* polar orthorhombic (Pca21) Hf0.75Zr0.25O2 with Ba on 6.25% of the cation sites and compensating vacancies on 3.12% of the O sites, stress-free, one quasi-random Hf23Zr7Ba2O62 cell, uniform polarization reversal with oxygen crossing the cation planes, through Pbcm: DFT-r2SCAN (remark: the same calculation in r2SCAN+rVV10 missed its lab check; real films switch at far lower fields) forward-switching intrinsic E_c, from the steepest gradient of the energy–polarization path 17.6 MV/cm, E_c,int from the path's maximum slope, backward direction 17.5 MV/cm
* Pca21 ZrO₂ with S replacing 6.25% of the anions, unclamped Zr₃₂O₆₀S₄ supercell, homogeneous polarization inversion that interconverts the polar and nonpolar layers: r2SCAN+rVV10 (remark: this method missed its lab check; real films switch at far lower fields) forward-switching intrinsic E_c, from the steepest gradient of the energy–polarization path 13.6 MV/cm, E_c,int from the path's maximum slope, backward direction 4.8 MV/cm
* wurtzite ZnS with Mg on 25% of the cation sites, stress-free, one quasi-random Zn36Mg12S48 cell, uniform polarization reversal through the layered hexagonal structure: DFT (LDA) (remark: the same calculation in r2SCAN+rVV10 missed its lab check; real films switch at far lower fields) forward-switching intrinsic E_c, from the steepest gradient of the energy–polarization path 34.9 MV/cm, E_c,int from the path's maximum slope, backward direction 34.7 MV/cm
* Sr-doped polar orthorhombic Hf₀.₅Zr₀.₅O₂ (Pca2₁) with Sr on 3.12% of cation sites and charge-compensating vacancies on 1.56% of O sites, (111) layer under equibiaxial strain of +2%, one Zr₁₆Hf₁₅SrO₆₃ special quasi-random cell, domain-wall-free switching through Pbcm with oxygen displaced across the cation layers: r2SCAN+rVV10 (remark: this method missed its lab check; real films switch at far lower fields) forward-switching intrinsic E_c, from the steepest gradient of the energy–polarization path 18.1 MV/cm, E_c,int from the path's maximum slope, backward direction 16.2 MV/cm
* wurtzite GaN with Mg on 8.33% of the cation sites and Ti on 8.33% of the cation sites, (0001) film at +2% biaxial strain, one quasi-random Ga40Mg4Ti4N48 cell, uniform polarization reversal through the layered hexagonal structure: r2SCAN+rVV10 (remark: this method missed its lab check; real films switch at far lower fields) forward-switching intrinsic E_c, from the steepest gradient of the energy–polarization path 28.4 MV/cm, E_c,int from the path's maximum slope, backward direction 27.5 MV/cm
* Ca-doped polar orthorhombic Hf₀.₅Zr₀.₅O₂ (Pca2₁) with Ca on 6.25% of cation sites and charge-compensating vacancies on 3.12% of O sites, (001) layer under equibiaxial strain of 0%, one Hf₁₅Zr₁₅Ca₂O₆₂ special quasi-random cell, domain-wall-free switching through Pbcm with oxygen displaced across the cation layers: r2SCAN+rVV10 (remark: this method missed its lab check; real films switch at far lower fields) forward-switching intrinsic E_c, from the steepest gradient of the energy–polarization path 18.1 MV/cm, E_c,int from the path's maximum slope, backward direction 18.1 MV/cm
* Y-substituted wurtzite AlN (25% of all cation sites) with neighboring c-plane cation layers filled one by one, zero stress, Al₃₆Y₁₂N₄₈ supercell, homogeneous polarization switching via the layered hexagonal phase: r2SCAN+rVV10 (remark: this method missed its lab check; real films switch at far lower fields) forward-switching intrinsic E_c, from the steepest gradient of the energy–polarization path 37.1 MV/cm, E_c,int from the path's maximum slope, backward direction 37.2 MV/cm
* vacancy-compensated, anion-doped Pca2₁ HfO₂ with C on 1.56% of anion sites and 1.56% of O sites empty, shift-across path via Pbcm (O crosses the cation planes), homogeneous reversal, Hf₃₂CO₆₂ cell, zero stress: DFT-PBEsol (remark: the same calculation in r2SCAN+rVV10 missed its lab check; real films switch at far lower fields) forward-switching intrinsic E_c, from the steepest gradient of the energy–polarization path 18.8 MV/cm, E_c,int from the path's maximum slope, backward direction 18.8 MV/cm
* polar orthorhombic HfO₂ (space group 29) with a cation-site Sn fraction of 6.25%, (111) layer under equibiaxial strain of 0%, one Hf₃₀Sn₂O₆₄ special quasi-random cell, domain-wall-free switching through Pbcm with oxygen displaced across the cation layers: DFT-r2SCAN (remark: the same calculation in r2SCAN+rVV10 missed its lab check; real films switch at far lower fields) forward-switching intrinsic E_c, from the steepest gradient of the energy–polarization path 17.9 MV/cm, E_c,int from the path's maximum slope, backward direction 18.2 MV/cm
* wurtzite ZnO with Cd on 25% of the cation sites, (0001) film at +2% biaxial strain, one quasi-random Zn36Cd12O48 cell, uniform polarization reversal through the layered hexagonal structure: DFT (LDA) (remark: the same calculation in r2SCAN+rVV10 missed its lab check; real films switch at far lower fields) forward-switching intrinsic E_c, from the steepest gradient of the energy–polarization path 19.3 MV/cm, E_c,int from the path's maximum slope, backward direction 19.4 MV/cm
* polar Pca2₁ HfO₂ with cation-site fractions of 6.25% Y and 3.12% W, fully relaxed, one Hf₂₉Y₂WO₆₄ SQS, uniform switching through the tetragonal P4_2/nmc structure: DFT-PBEsol (remark: the same calculation in r2SCAN+rVV10 missed its lab check; real films switch at far lower fields) forward-switching intrinsic E_c, from the steepest gradient of the energy–polarization path 14.9 MV/cm, E_c,int from the path's maximum slope, backward direction 15.7 MV/cm
* polar Pca2₁ ZrO₂ with cation-site fractions of 6.25% Sr and 6.25% W, fully relaxed, one Zr₂₈Sr₂W₂O₆₄ SQS, uniform switching through the tetragonal P4_2/nmc structure: DFT (LDA) (remark: the same calculation in r2SCAN+rVV10 missed its lab check; probably an upper bound; real films switch at far lower fields) forward-switching intrinsic E_c, from the steepest gradient of the energy–polarization path 6.0 MV/cm, E_c,int from the path's maximum slope, backward direction 7.9 MV/cm
* wurtzite AlN with Be on 16.7% of the cation sites and Ti on 16.7% of the cation sites, stress-free, one quasi-random Al32Be8Ti8N48 cell, uniform polarization reversal through the layered hexagonal structure: DFT-r2SCAN (remark: the same calculation in r2SCAN+rVV10 missed its lab check; real films switch at far lower fields) forward-switching intrinsic E_c, from the steepest gradient of the energy–polarization path 17.6 MV/cm, E_c,int from the path's maximum slope, backward direction 17.5 MV/cm
* Be-substituted wurtzite ZnO (25% cation-site substitution), film orientation (0001), biaxial strain +1%, one Zn₃₆Be₁₂O₄₈ SQS, switching path: uniform, via layered hexagonal: DFT (LDA) (remark: the same calculation in r2SCAN+rVV10 missed its lab check; real films switch at far lower fields) forward-switching intrinsic E_c, from the steepest gradient of the energy–polarization path 29.9 MV/cm, E_c,int from the path's maximum slope, backward direction 31.3 MV/cm
* polar orthorhombic ZrO₂ (space group 29) with a cation-site Ce fraction of 12.5%, (001) layer under equibiaxial strain of 0%, one Zr₂₈Ce₄O₆₄ special quasi-random cell, domain-wall-free switching through Pbcm with oxygen displaced across the cation layers: r2SCAN+rVV10 (remark: this method missed its lab check; real films switch at far lower fields) forward-switching intrinsic E_c, from the steepest gradient of the energy–polarization path 12.8 MV/cm, E_c,int from the path's maximum slope, backward direction 12.8 MV/cm
* wurtzite AlN with Mg on 6.25% of the cation sites and compensating vacancies on 2.08% of the N sites, stress-free, one quasi-random Al45Mg3N47 cell, uniform polarization reversal through the layered hexagonal structure: DFT-PBEsol (remark: the same calculation in r2SCAN+rVV10 missed its lab check; real films switch at far lower fields) forward-switching intrinsic E_c, from the steepest gradient of the energy–polarization path 23.0 MV/cm, E_c,int from the path's maximum slope, backward direction 22.7 MV/cm